{"formula": "Rb3NiO2", "sg": "P42/mnm", "case": "+2.25% uniaxial strain along [110]", "xc": "PBEsol", "average volume per atom [Å³ per atom]": 23.7}
{"formula": "monoclinic AgCeCa2S4", "sg": "P2/m", "xc": "PBEsol", "average volume per atom [Å³ per atom]": 22.0}
{"formula": "tetragonal CdKPS4", "sg": "I-4", "xc": "r2SCAN", "heat of formation [eV/atom]": -0.74}
{"formula": "orthorhombic AlGa2N3", "sg": "F222", "xc": "PBEsol", "ΔE relative to the C2221 configuration [meV/atom]": 0.865}